Q: What does MACE-MPA-0 (machine-learned potential) give for Sr2ScTaO6 (space group P4/mmm) (on the lattice of Ba2ScTaO6)?
A: The lowest optical phonon at the zone centre (negative if imaginary) is -111.9 cm⁻¹.